Simulation summary

a single Cr adatom at an A step (with a square microfacet) of Au(111)
functional: DFT (PBEsol)
remark: the same calculation in r2SCAN+rVV10 missed its lab check on barriers
hopping barrier on the upper terrace: 0.084 eV
hopping barrier along the step's foot: 0.519 eV
barrier for descending the step by a hop, from its upper edge: 0.447 eV
Ehrlich-Schwoebel barrier by a hop (descent saddle less terrace saddle): 0.350 eV
barrier for descending the step by exchange, from its upper edge: 0.158 eV
Ehrlich-Schwoebel barrier by exchange (descent saddle less terrace saddle): 0.060 eV

lone Nb adatom at a square-microfaceted A step on Al(111)
functional: RPBE
remark: the same calculation in r2SCAN+rVV10 missed its lab check on barriers; the adatom is metastable, as it's lower once it enters or rearranges the surface; functionals disagree on its spin
hopping barrier on the upper terrace: 0.123 eV
hopping barrier along the step's foot: 0.392 eV
barrier for descending the step by a hop, from its upper edge: 1.274 eV
Ehrlich-Schwoebel barrier by a hop (descent saddle less terrace saddle): 0.901 eV
barrier for descending the step by exchange, from its upper edge: 0.047 eV
Ehrlich-Schwoebel barrier by exchange (descent saddle less terrace saddle): -0.327 eV

lone Zr adatom at a square-microfaceted A step on Cu(111)
functional: RPBE
remark: the same calculation in r2SCAN+rVV10 missed its lab check on barriers; the adatom is metastable, as it's lower once it enters or rearranges the surface
hopping barrier on the upper terrace: 0.043 eV
hopping barrier along the step's foot: 0.208 eV
barrier for descending the step by a hop, from its upper edge: 0.951 eV
Ehrlich-Schwoebel barrier by a hop (descent saddle less terrace saddle): 1.022 eV
barrier for descending the step by exchange, from its upper edge: 0.016 eV
Ehrlich-Schwoebel barrier by exchange (descent saddle less terrace saddle): 0.088 eV

lone Mg adatom at a square-microfaceted A step on Rh(111)
functional: r2SCAN+rVV10
remark: this method missed its lab check on barriers; the slab's magnetism may be an artefact
hopping barrier on the upper terrace: 0.083 eV
hopping barrier along the step's foot: 0.305 eV
barrier for descending the step by a hop, from its upper edge: 0.449 eV
Ehrlich-Schwoebel barrier by a hop (descent saddle less terrace saddle): 0.488 eV
barrier for descending the step by exchange, from its upper edge: 0.920 eV
Ehrlich-Schwoebel barrier by exchange (descent saddle less terrace saddle): 0.960 eV